Computed values

Calculations on an N atom (bonded to 2 C and Si, and to Si of the surface) of intact adsorbed SiH3(NMe2) on clean Si(100)-p(2×2) with buckled dimers (coverage 0.85 per nm²) with HSE06 ΔSCF on r2SCAN+rVV10 geometries (remark: not checked against measurements; at best metastable, as a reacted form is lower) yield a core-level N 1s binding-energy shift (relative to N bonded to 2 C and Si in gaseous SiH3(NMe2)) of 0.81 eV.